First-principles data

crystal, symmetry, method, result
C18H18N4NiO6, P-1, r²SCAN+rVV10, electron density-of-states effective mass 6.1 m0; Nc at 300 K 3.8e+20 cm⁻³; spacing of the two lowest conduction bands in the spin channel of the CBM 0.91 eV; energy of the opposite-spin conduction band minimum above the CBM 0.01 eV; hole effective mass 4.1 m0; hole density-of-states effective mass 4.9 m0
orthorhombic Mn2Si2O7, "Cmcm, No. 63", r²SCAN+U, electron density-of-states effective mass 3.7 m0; Nc at 300 K 1.8e+20 cm⁻³; spacing of the two lowest conduction bands in the spin channel of the CBM 0.15 eV; hole effective mass 7.6 m0; hole density-of-states effective mass 10 m0; VB effective density of states at 300 K 7.9e+20 cm⁻³
K2NaGaSb2, Ibam, r²SCAN+rVV10, electron density-of-states effective mass 1.5 m0; Nc at 300 K 4.5e+19 cm⁻³; energy separation to the next conduction band 1.20 eV; hole effective mass 0.94 m0; hole density-of-states effective mass 1.4 m0; VB effective density of states at 300 K 4.1e+19 cm⁻³
Ba2FeO3F, P4/nmm, r²SCAN+U, electron density-of-states effective mass 17 m0; Nc at 300 K 1.7e+21 cm⁻³; spacing of the two lowest conduction bands in the spin channel of the CBM 0.00 eV; hole effective mass 1.3 m0; hole density-of-states effective mass 5.0 m0; VB effective density of states at 300 K 2.8e+20 cm⁻³
monoclinic C12H14CdI2N2, "C2/c, No. 15", r²SCAN+rVV10, electron density-of-states effective mass 3.8 m0; Nc at 300 K 1.8e+20 cm⁻³; energy separation to the next conduction band 0.00 eV; hole effective mass 4.4 m0; hole density-of-states effective mass 6.1 m0; VB effective density of states at 300 K 3.8e+20 cm⁻³
monoclinic C18H18S4, "P21/c, No. 14", r²SCAN+rVV10, electron density-of-states effective mass 6.9 m0; Nc at 300 K 4.6e+20 cm⁻³; energy separation to the next conduction band 0.00 eV; hole effective mass 6.9 m0; hole density-of-states effective mass 13 m0; VB effective density of states at 300 K 1.1e+21 cm⁻³
rhombohedral CsPbAs, "R3m, No. 160", r²SCAN+rVV10, electron density-of-states effective mass 0.50 m0; Nc at 300 K 9e+18 cm⁻³; energy separation to the next conduction band 1.42 eV; hole effective mass 0.44 m0; hole density-of-states effective mass 1.5 m0; VB effective density of states at 300 K 4.6e+19 cm⁻³
monoclinic LiBS2O8, "Pc, No. 7", DFT-r2SCAN, electron density-of-states effective mass 0.67 m0; Nc at 300 K 1.4e+19 cm⁻³; energy separation to the next conduction band 1.13 eV; hole density-of-states effective mass 26 m0; VB effective density of states at 300 K 3.2e+21 cm⁻³; ΔE(VB1–VB2) 0.00 eV